transition-state theory on r²SCAN-D4//PBE0-D3(BJ) gives the gas-phase reaction SbH2(vinyl) → SbH + C2H4 (remark: not checked against measurements; the products need a change of spin) a log10 of the HPL rate constant k∞ in s⁻¹ at 200 °C of -0.5, a log10 of the HPL rate constant k∞ in s⁻¹ at 300 °C of 1.9 and a log10 of the HPL rate constant k∞ in s⁻¹ at 400 °C of 3.6.

DFT-PBEsol predicts that wurtzite-phase AlN ((0001) film, equibiaxial strain -3% (tensile positive)) (remark: the same calculation in r2SCAN+rVV10 missed its lab check) has an ε∞ (E ⊥ c) of 4.47 and an ε∞ parallel to c of 4.77.

DFT-PBEsol predicts that Gd/Ce co-doped ZrO2 (6.25/3.12 cat.%, antipolar o-phase, Pbca) with 1.56% of its O sites vacant for charge balance (σ = 0, single SQS configuration, Zr29Gd2CeO63) (remark: not checked against measurements) has a minimum pseudocubic lattice parameter of 5.064 Å, a second-longest pseudocubic lattice parameter of 5.124 Å and a max(apc, bpc, cpc) of 5.268 Å.

r²SCAN+rVV10//rev-vdW-DF2 predicts that Al(CH3)2Cl2 adsorbed on Al/Ni-terminated NiAl(110) (remark: the same calculation in rev-vdW-DF2 missed its lab check) has a formation energy w.r.t. Al(s) + CH4(g) + HCl(g) + H2(g) of -2.03 eV.

DFT-HSE06 gives the H_i–H_i complex in beta-gallium oxide (lowest-energy configuration for each charge state) (remark: the pair may not be bound; not checked against measurements) a formation energy change ΔE_form at the VBM for defect charge +2 and a -1.5% hydrostatic change in cell volume of 104 meV, a formation energy change ΔE_form at the VBM for defect charge +2 and a +1.5% hydrostatic change in cell volume of -108 meV, an E_form(ε_biax = -2%) − E_form(ε_biax = 0), (001) plane, q = +2, EF = EV of 133 meV, an E_form(ε_biax = +2%) − E_form(ε_biax = 0), (001) plane, q = +2, EF = EV of 2 meV, a ΔE^f (q = +2, EF = Ev, σ ∥ [100], ε = -1%) of 35 meV and a ΔE^f (q = +2, EF = Ev, σ ∥ [100], ε = +1%) of -36 meV.

r²SCAN+rVV10 predicts that CoCp(CO)2 adsorbed on bare RuAl(110) (coverage 1.00 per nm², intact) (remark: this method missed its lab check) has an adsorption energy (negative if bound) of -3.91 eV.

r²SCAN+rVV10 gives the etch step *MoF3 + *F → MoF4(g) (the Mo is an adatom, and takes F from the terrace) on Mo(110) with 8.0 F per nm² on its terrace (1.12 nm² cell) (remark: not checked against measurements) a reaction energy excluding product desorption of -0.23 eV.

LAK on r²SCAN geometries gives an O atom (neighbours Zn at 1.90 Å (which has 4 O), Zn at 1.95 Å (4 O), In at 2.20 Å (5 O), In at 2.32 Å (6 O); 2.52 Å from the defect) at an O vacancy holding one H (charge -1; as H on metal; the missing O was bonded to 1 In, 1 Ga and 2 Zn; nearest metals In at 1.4 Å, In at 2.1 Å, In at 2.1 Å, Zn at 3.0 Å and Ga at 3.4 Å) in In-Ga-Zn oxide (amorphous, 4:2:3 metal atomic ratio) (remark: such values missed their lab check; a learned potential made the glass; metals trap two of the electrons, and in HSE06 such forms are almost never as stable as charge +1) a nuclear quadrupole coupling constant C_Q of ¹⁷O of -1.69 MHz and an asymmetry ηQ of the quadrupole coupling tensor of 0.26.

RPBE//rev-vdW-DF2 gives SiH3SiH2 on O-precovered Ru(0001) (11.8 O/nm²) (1.02 nm² surface supercell) (remark: the same calculation in rev-vdW-DF2 missed its lab check on clean surfaces; an adsorbate has partly split; an adsorbed state may be short-lived) an adsorption energy difference from the bare surface (positive if weaker) of 3.45 eV.

DFT-PBEsol gives the rock-salt phase of MgO (film orientation: (111), biaxial strain: -1%, SG: R-3m, axes: pseudocubic, a ≤ b ≤ c) (remark: the same calculation in PBEsol on the r2SCAN+rVV10 structure missed its lab check) an optical dielectric constant along the a axis of 3.15, an optical dielectric constant along the b axis of 3.15 and an optical dielectric constant along the c axis of 3.15.

scalar-relativistic Hartree-Fock gives an isolated pair of neutral Cr and Ge atoms (lowest electronic state found, head-on collision, by centre-of-mass energy) (remark: not checked against measurements) a minimum interatomic separation R_min in a collision at 1000 eV of 0.535 Å and a minimum interatomic separation R_min in a collision at 3000 eV of 0.3781 Å.

r²SCAN+rVV10 predicts that a C atom (bonded to H, N and C, and to Cu of the surface; one of 2 alike) of intact adsorbed pyridine on bare Cu(100) (coverage 0.99 per nm²) has a C–H bond length of 1.09 Å, a C–N bond length of 1.37 Å, a d_C-C of 1.41 Å, a length of the C-Cu bond to the substrate of 2.22 Å and a z coordinate relative to the highest non-hydrogen atom of the slab without adsorbate of 2.1 Å.

LAK on r²SCAN geometries gives an O atom (bonded to 2 Ga and 1 Zn at 1.85 to 2.04 Å) in In-Ga-Zn oxide (amorphous, 1:4:1 metal atomic ratio) (non-defective cell, melt-quench realization 1) (remark: such values missed their lab check; a learned potential made the glass) a nuclear quadrupole coupling constant C_Q of ¹⁷O of 4.63 MHz.

LDA on r²SCAN+rVV10 geometries gives a short-circuited NiSi2(111)/GaN(0001)/NiSi2(111) capacitor with a wurtzite film and Si-terminated electrodes (CaF₂-structure NiSi2 strained onto a film of 8 cation planes, atomically abrupt contacts, single-domain state) (remark: not checked against measurements; carriers spilled into the film in r2SCAN+rVV10, so barriers and fields reflect a pinned band edge, not the interface) an Ez in the film (+z along the out-of-plane polarization) of 5.4 MV/cm.

DFT-r2SCAN gives the B_Si–K_i complex in low quartz (silica) (charge 0, C1 symmetry, local vibrational mode: the 2nd highest of 2, in a phonon gap) (remark: its lab check passed, but had no case like this; the structure may be metastable in r2SCAN; may lie within the host's longitudinal optical band) a harmonic vibrational frequency shift on substituting ¹⁰B for the defect's ¹¹B of 28.0 1/cm and a harmonic isotope shift for ²⁸Si → ³⁰Si at a nearby Si atom of -3.1 1/cm.

DFT-PBEsol gives the coincidence interface of Cu(111) with N-terminated wurtzite AlN(000-1) (13:9 coincidence cell, rotation angle 13.9°, AlN strained by -2.2% and -2.2%) (remark: not checked against measurements; an idealized interface; the clean interface may be only metastable) a work of separation for cohesive failure in the Cu, leaving its interfacial layer bonded to the other side of 3.47 J/m^2.

transition-state theory on HSE06-D3(BJ)//r²SCAN+rVV10 gives HfCl4 adsorbed on a full inhibitor layer of trimethoxy(propyl)silane (bound by Si(nPr)(OMe)3 + H* → SiC5H13O2* + CH4O; 2.0 per nm²), less one molecule per cell, on a-TiO2 with an OH site density of 4.1 sites/nm² (1.46 nm² surface unit cell) (remark: not checked against measurements; one patch of a glass that a learned potential made; with estimated vibrations) an Arrhenius activation energy of molecular desorption at 250 °C of 2.10 eV, a lg(k_des/s⁻¹), molecular desorption, T = 150 °C of -7.1, a lg(k_des/s⁻¹), molecular desorption, T = 250 °C of -2.3 and a lg(k_des/s⁻¹), molecular desorption, T = 350 °C of 0.9.

DFT-r2SCAN predicts that an O atom (neighbours In at 2.09 Å (which has 5 O), In at 2.10 Å (5 O), In at 2.14 Å (5 O); 2.63 Å from the defect) at an O vacancy (charge +2; the missing O was bonded to 2 In and 2 Zn; nearest metals Zn at 2.2 Å, In at 2.4 Å, In at 2.4 Å, Ga at 3.0 Å and Zn at 3.5 Å) in glassy InGaZnO4 (remark: not checked against measurements; a learned potential made the glass; includes a lasting rearrangement of the glass; without the cell's charged background, about 0.2 eV higher per unit of positive charge; with the core hole its sign may differ) has an O 1s BE shift (initial state only) vs. mean O BE of the defect-free film of 0.34 eV and an initial-state chemical shift of the O 1s XPS binding energy from the same atom's defect-free value of 0.58 eV.

ωB97M-V//ωB97X-D3(BJ) predicts that the gas-phase reaction Ru(C2H5)Cp(CO)2 + B(OH)(OSiH3)2 → Ru(OB(OSiH3)2)Cp(CO)2 + C2H6 (second reactant: a molecular model of boron's hydroxyl; surface modeled: silica) has an Eckart tunneling correction factor for the highest transition state at 100 °C of 1.2, an Eckart tunneling correction factor for the highest transition state at 200 °C of 1.1, an Eckart tunneling correction factor for the highest transition state at 300 °C of 1.1 and an Eckart tunneling correction factor for the highest transition state at 400 °C of 1.1.

r²SCAN+rVV10 gives Hf single atom on pristine 1H-phase MoTe2 monolayer, free-standing (at its energetically most favourable site) a perpendicular distance from the mid-plane of the sheet of 0.00 Å, a net Bader charge of Hf of 1.54 e, a Hirshfeld-partitioned spin magnetization on Hf of 0.00 Bohr magnetons, a net spin moment of 0 Bohr magnetons, a shortest Hf-Mo distance of 2.60 Å and a shortest Hf-Te distance of 2.71 Å.

r²SCAN+rVV10 gives the reaction Si-O + HF → Si-F + H-O of one molecule with one Si-O bond in non-crystalline silicon oxycarbide containing 9 atom % C but no H (simulation cell Si42C10O64) (product of attack on Si bonded to 3 O and 1 C at one representative 1.6 Å bond, displacing O bonded to 2 Si at 131° to that bond) (remark: the glass is a bond-switching model; the attacked bond doesn't fully break) a Si–O distance (attacked atom to leaving atom) of 1.76 Å, a distance between the attacked Si and the F of the molecule of 1.71 Å, an internuclear distance r from the transferred H to the F of the attacking molecule of 3.21 Å and an O(leaving)–H(transferred) distance of 0.98 Å.

ωB97M-V without VV10//ωB97X-D3(BJ) gives gaseous AlMe3(SMe2) (name: (dimethyl sulfide)trimethylaluminium) a dipole moment μ of 4.26 D.

r²SCAN+rVV10 gives the reaction Si2H6(g) + H* → Si2H5* + H2(g) (exchange with a surface group; the molecule's Si atom gives one of its own H atoms to the leaving group, and takes the surface's) at a surface Ge atom next to Ge on hydrogen-covered silicon (001) 2×1 surface (surface cell area 2.36 nm²) a transition-state interatomic distance of the Si–Ge bond made in the reaction of 3.78 Å, a transition-state interatomic distance of the Si–H bond made in the reaction of 2.68 Å, a transition-state interatomic distance of the H–H bond made in the reaction of 1.09 Å, a R(Si-H) in the transition-state geometry, shorter of the two bonds broken of 1.55 Å, a TS bond length of the longer of the two Si–H bonds that are cleaved of 1.65 Å and a R(Ge-H) in the transition-state geometry, bond broken of 1.54 Å.

harmonic transition-state theory on rev-vdW-DF2 predicts that cleavage of hydrogen from surface-bound CH2CHCH, with CHCHCH and H both staying adsorbed, on tetragonal WSi2(112) terminated by silicon (remark: this method missed its lab check on barriers) has a log10 of the forward rate coefficient in s⁻¹ at 200 °C of -1.5, a log10 of the forward rate coefficient in s⁻¹ at 300 °C of 1.1, a log10 of the forward rate coefficient in s⁻¹ at 400 °C of 2.9 and a log10 kb (s⁻¹ per site, unit coverages) at 300 °C of 1.4.

PBEsol on rescaled r²SCAN geometries (VASP) gives Te_As at the (111) extrinsic stacking fault in gallium arsenide (GaAs) in F-43m (charge q = +1, vs. the same site in the bulk on the polar fault's lower-energy side) (remark: not checked against measurements; uncertain by about 0.005 eV from the potential step across the fault) a segregation energy in a cubic-stacked layer 1.2 Å from the fault centre towards the cation face of -0.017 eV and a site energy at 2.0 Å from the fault center toward the anion face (hexagonal stacking) of -0.033 eV.

DFT-r2SCAN predicts that Os_Hf in monoclinic hafnium oxide (lowest-energy configuration for each charge state) (remark: not checked against measurements) has a (+1/0) CTL above the VBM of 2.09 eV, a linear pressure coefficient of ε(+1/0) − E_VBM of 6 meV/GPa and a pressure derivative of the (+1/0) level depth below the conduction-band minimum of 0 meV/GPa.

r²SCAN+rVV10 gives a C atom (in C3H7O; bonded to H, O and 2 C) of reacted acetone (turned into C3H7O (with H from the slab, on Si)) on 2×1-reconstructed Si(100) slab with both atoms of every dimer singly H-terminated (coverage = 0.85/nm2) (remark: other products may be lower) a C–H bond length of 1.10 Å, a C–O bond length of 1.44 Å, a shortest C–C bond length of 1.51 Å, a largest bond length d(C–C) of 1.52 Å and a z coordinate relative to the highest non-hydrogen atom of the slab without adsorbate of 2.0 Å.

DFT-r2SCAN predicts that GaN (wurtzite), In content 16.7% of cation sites ((0001) epitaxial film, 0% biaxial strain, alloy modeled by one Ga40In8N48 SQS) (remark: the same calculation in r2SCAN+rVV10 missed its lab check) has an ε∞ (E ⊥ c) of 5.72 and an ε∞ parallel to c of 5.90.

LAK on r²SCAN geometries gives a Ga atom (neighbours O at 1.79, 1.81 and 1.86 Å; nearest metal Ga at 2.78 Å; 1.91 Å from the defect) at an O vacancy (charge +1; the missing O was bonded to 2 Ga and 1 Zn; nearest metals Ga at 1.9 Å, Zn at 1.9 Å, Ga at 1.9 Å, Ga at 3.1 Å and Ga at 3.3 Å) in In-Ga-Zn oxide (amorphous, 1:2:1 metal atomic ratio) (remark: not checked against measurements; a learned potential made the glass; the structure isn't a minimum in HSE06; the isotropic part lacks core polarization; this form is never the stable one in HSE06) a Fermi contact term of the ⁶⁹Ga nucleus of 494 MHz, a principal ⁶⁹Ga hyperfine coupling constant of smallest magnitude of 458 MHz, an intermediate-magnitude principal value of the ⁶⁹Ga hyperfine tensor of 459 MHz and a largest-magnitude principal value of the ⁶⁹Ga hyperfine tensor of 566 MHz.

HSE06-D3(BJ)//r²SCAN+rVV10 predicts that the reaction O-H* + HfCl4 → O-HfCl3* + HCl at a full inhibitor layer of bis(dimethylamino)dimethylsilane (bound by SiMe2(NMe2)2 + H* → SiC4H12N* + C2H7N; 2.3 per nm²) on hydroxylated ZrO2(-111) in the monoclinic phase, with 4.5 bridging OH/nm² (1.33 nm² surface unit cell) (remark: not checked against measurements; a higher saddle may lie on the way; from a constrained structure, not a true saddle; the reference layer relaxed to a lower form; the true top may be higher) has an ETS relative to the separated reactants of 2.12 eV, an activation barrier from the adsorbed state of 2.60 eV and an ETS(inhibited) − ETS(uninhibited), each at its best site of 4.93 eV.

ωB97M-V/C-PCM//B3LYP-D4 gives Si–H bond cleavage by H2O in the Si(GeH3)(SiH3)2–H cluster model of SiGe in aqueous solution (associative mechanism, in pure water, 3 extra water molecules treated explicitly) (remark: this method missed its lab check) a Gibbs free energy of the reactant complex relative to the separated reactants at 25 °C of 34.5 kJ/mol, a free energy ΔG of the reaction intermediate referenced to infinitely separated reactants (adduct, 25 °C) of 123.7 kJ/mol, a free energy of the second transition state (Si–H bond breaking with 2 hydrogen transfers) with respect to the isolated reactants at 25 °C of 149.0 kJ/mol and a relative Gibbs energy of the post-reaction complex (25 °C, separated reactants as zero) of -21.4 kJ/mol.

B2GP-PLYP-D3(BJ)//ωB97X-D3(BJ) gives the gas-phase dissociative ionization e⁻ + WCl3Br → WCl3 + Br⁺ + 2 e⁻ (remark: not checked against measurements) an Eth (thermochemical, 0 K) of 15.04 eV.